## palladium oxide (PdO) (Fm-3m)
r2SCAN meta-GGA results
density of states within about 0.2 eV of the Fermi level: 0.617 states/eV per atom
mean Fermi velocity: 6.628 10⁵ m/s

## ordered GaAs$_{0.25}$Sb$_{0.75}$ (R3m)
DFT (PBEsol) results
remark: doubtful
density of states within about 0.2 eV of the Fermi level: 0.032 states/eV per atom

## WReSe4 (P-6m2)
LAK results
density of states within about 0.2 eV of the Fermi level: 0.538 states/eV per atom

## ordered Si$_{2.5}$Ge$_{0.5}$C$_{2}$ (I-4m2), under uniaxial strain of +0.5% in the [001] direction
DFT-LDA results
density of states within about 0.2 eV of the Fermi level: 0.137 states/eV per atom

## ordered Ge$_{0.5}$Sn$_{0.5}$V$_{2}$C$_{2}$ (P3m1)
r²SCAN+rVV10 results
remark: doubtful
density of states within about 0.2 eV of the Fermi level: 0.387 states/eV per atom

## SnZrCo$_{2}$H$_{6}$ (Amm2), ISPIN = 1
DFT (PBE) results
density of states within about 0.2 eV of the Fermi level: 0.491 states/eV per atom
energy relative to the ferromagnetic start: 1.67 meV per Co atom

## ordered MoGe$_{0.5}$Si$_{1.5}$ (Amm2), in the Ta$_{2}$GeSi$_{3}$ lattice
DFT (PBE) results
density of states within about 0.2 eV of the Fermi level: 0.155 states/eV per atom

## TiNiSi4 (Amm2)
DFT-LDA results
density of states within about 0.2 eV of the Fermi level: 0.558 states/eV per atom